Simulation summary

We ran DFT-r2SCAN on BeThN (No. 63) and found that its computed E_gap is 0.00 eV.
We ran r²SCAN, against HSE06's band edges on interstitial Cl in La2Mo2O9 (P1) and found that its donor ionization energy is 2.50 eV, its acceptor level above the VBM is 1.65 eV and its distance of the deepest charge transition level from the closer band edge is 1.65 eV.
When SrLaFeSnO6 (No. 7) is calculated with r²SCAN+U, the computed E_gap is 2.79 eV.
We ran DFT-r2SCAN on La5W2O12 (C2/m) and found that its modulus of elasticity in shear is 60 GPa and its Young's modulus is 159 GPa.
When YFe2Al (No. 166) is calculated with DFT-r2SCAN, the ΔHf is -0.19 eV per atom.
When ZnSnBi2 (No. 122) is calculated with DFT-r2SCAN, the D_calc is 7.20 g/cm3, the signed distance to the hull of all other phases (positive above) is 47 meV per atom, the cohesion energy is 2.28 eV per atom and the DOS at EF is 0.05 per eV per atom.
We ran r²SCAN+rVV10 on YBiS3 (No. 11) and found that its modulus of elasticity in shear is 19 GPa and its Young's modulus is 49 GPa.
We ran DFT-r2SCAN on L12 Fe3Ga (No. 221) and found that its ΔHf is -0.13 eV per atom.
We ran the study of adsorption in HSE06 (starting from r²SCAN's structures) on the (010) surface of K2NaAlP2 (Ibam) and found that its CO adsorption energy (HSE06) is -0.15 eV.
When ordered Hg0.5Cd0.5S (No. 122) is calculated with DFT-r2SCAN, the r2SCAN high-frequency relative permittivity is 7.30.
When Gd4Mg3Rh2 (No. 10) is calculated with DFT-r2SCAN, the modulus of elasticity in shear is 25 GPa and the Young's modulus is 64 GPa.
When SrIr2Ge2 (No. 139) is calculated with DFT-r2SCAN, the average volume per atom is 19.0 Å³ per atom.